Computed values

InAlN2 (P3m1), neutral In vacancy, 36-atom cell, from the pure elements / PBEsol / formation energy: 6.10 eV
AgTa2Sb3 (P-4m2), neutral Ag vacancy, 24-atom cell, from the pure elements / PBEsol / formation energy: 0.49 eV
cubic SrTiO3, Ti_Sr^{×} center, 40-atom host supercell, chemical potentials taken from the elemental phases / PET-OMat-S (machine-learned potential) / formation energy: 4.73 eV
rhombohedral graphite (C) (R-3m, No. 166), H_i^{×} center, 32-atom supercell at -0.75% equibiaxial strain parallel to (0001), pure elements as reservoirs / rev-vdW-DF2 / formation energy: 1.58 eV
In3GaAs2Sb2 (R3m, No. 160), V_Ga^{×} center, 32-atom host supercell, chemical potentials taken from the elemental phases / AM05 (remark: doubtful: it includes the strain energy of another functional's geometry) / formation energy: 2.53 eV
ZrRe2 (P6_3/mmc, No. 194), V_Re^{×} center (site 1 of 2), 36-atom simulation cell, Zr-rich chemical potentials / PET-MAD-S 1.6 (machine-learned potential) / formation energy: 1.95 eV
2H-WS2, S_i^{×} center, 24-atom simulation cell, S-rich chemical potentials / PBE (remark: doubtful: it includes the strain energy of another functional's geometry) / formation energy: 3.28 eV
Zr3CN2 (P-3m1), neutral C vacancy, 24-atom cell, from the pure elements / PET-MAD-S 1.6 (machine-learned potential) / formation energy: 1.87 eV
WMoSeTe3 (P3m1, No. 156), V_Te^{×} center (site 3 of 3), 24-atom host supercell, chemical potentials taken from the elemental phases / PET-OMAD-S (machine-learned potential) (remark: doubtful: it includes the strain energy of another functional's geometry) / formation energy: 2.66 eV
tetragonal PbTiO3 (P4mm, No. 99), V_Ti^{×} center, 30-atom host supercell, chemical potentials taken from the elemental phases / PBEsol / formation energy: 13.28 eV
YSc3AlInAs6 (Pmm2, No. 25), V_As^{×} center (site 3 of 6), 24-atom host supercell, chemical potentials taken from the elemental phases / LDA (remark: doubtful: it includes the strain energy of another functional's geometry) / formation energy: 2.10 eV
orthorhombic PbHfO3 (Pbam, No. 55), V_Hf^{×} center, 40-atom host supercell, chemical potentials taken from the elemental phases / PBEsol (remark: doubtful) / formation energy: 13.74 eV
InAlPAs (R3m, No. 160), In_P^{×} center, 28-atom host supercell, chemical potentials taken from the elemental phases / PBEsol / formation energy: 3.23 eV
GaAl4Sb5 (R3m), neutral Ga-on-Al antisite (site 2 of 4), 40-atom cell, from the pure elements / MACE-MPA-0 (machine-learned potential) / formation energy: -0.01 eV
Ge2Si9C (P3m1), neutral Si vacancy (site 8 of 9), 48-atom cell, from the pure elements / r2SCAN (remark: doubtful: it includes the strain energy of another functional's geometry) / formation energy: 1.76 eV
SbI3 (P-31m, No. 162), Li_i^{×} center, 24-atom simulation cell, I-rich chemical potentials / LDA (remark: doubtful: it includes the strain energy of another functional's geometry) / formation energy: -1.20 eV
WMoSe4 (P-6m2, No. 187), Se_i^{×} center, 24-atom host supercell, chemical potentials taken from the elemental phases / rVV10 / formation energy: 3.86 eV
theta-Al2O3, V_O^{×} center (site 2 of 3), 30-atom simulation cell, O-rich chemical potentials / r2SCAN (remark: doubtful: it includes the strain energy of another functional's geometry) / formation energy: 7.30 eV
Na3Cl2Br (I4/mmm, No. 139), V_Cl^{×} center, 30-atom host supercell, chemical potentials taken from the elemental phases / PBEsol / formation energy: 4.41 eV
SrAu2O4 (I4_1/a, No. 88), V_Au^{×} center, 28-atom host supercell, chemical potentials taken from the elemental phases / SevenNet-0 (machine-learned potential) / formation energy: 3.20 eV
InGaAs2 (P3m1), neutral In vacancy (site 3 of 3), 36-atom cell, from the pure elements / MACE-MPA-0 (machine-learned potential) / formation energy: 2.35 eV
rock-salt TlBr (Fm-3m, No. 225), V_Tl^{×} center, 32-atom simulation cell, Br-rich chemical potentials / LDA (remark: doubtful: it includes the strain energy of another functional's geometry) / formation energy: 0.09 eV
TaWS2Se2 (P3m1, No. 156), V_W^{×} center, 24-atom host supercell, chemical potentials taken from the elemental phases / r²SCAN+rVV10 (remark: doubtful: it includes the strain energy of another functional's geometry) / formation energy: 5.33 eV
Ga2AlAs3 (Imm2), neutral Ga vacancy, 30-atom cell, from the pure elements / r2SCAN (remark: doubtful: it includes the strain energy of another functional's geometry) / formation energy: 4.21 eV
Ti2AlC MAX phase (P63/mmc), neutral Al-on-C antisite, 32-atom cell, from the pure elements / AM05 (remark: doubtful: it includes the strain energy of another functional's geometry) / formation energy: 5.78 eV
MnS (R-3m, No. 166), C_i^{×} center, 28-atom simulation cell, Mn-rich chemical potentials / rSCAN (remark: doubtful: it includes the strain energy of another functional's geometry) / formation energy: 4.17 eV
HfZrN2 (P-6m2), neutral Hf vacancy, 36-atom cell, from the pure elements / PBE / formation energy: 3.73 eV
GaAl5As6 (Pmm2, No. 25), V_Al^{×} center (site 1 of 3), 24-atom host supercell, chemical potentials taken from the elemental phases / PBE+D3(BJ) (remark: doubtful: it includes the strain energy of another functional's geometry) / formation energy: 3.92 eV
WSSe, V_S^{×} center in a sheet, 36-atom host supercell, chemical potentials taken from the elemental phases / AM05 (remark: doubtful: it includes the strain energy of another functional's geometry) / formation energy: 3.56 eV
Al4SbAs3 (P-43m), neutral Al-on-As antisite, 32-atom cell, from the pure elements / PBEsol+D3(BJ) (remark: doubtful: it includes the strain energy of another functional's geometry) / formation energy: 3.35 eV
rhombohedral ScCuO2, Cu_i^{×} center, 28-atom host supercell, chemical potentials taken from the elemental phases / PBEsol / formation energy: 2.96 eV
InGa3P4 (R3m, No. 160), H_i^{×} center, 32-atom host supercell, chemical potentials taken from the elemental phases / PET-OMat-S (machine-learned potential) / formation energy: 1.14 eV